Sr2NbMoO6 in I4/m, transition: Néel by r2SCAN linear response => linear-response Curie–Weiss temperature Θ_CW -898 K
RbRhIrF6 in Pmmm by r2SCAN linear response => linear-response Curie–Weiss temperature Θ_CW -367 K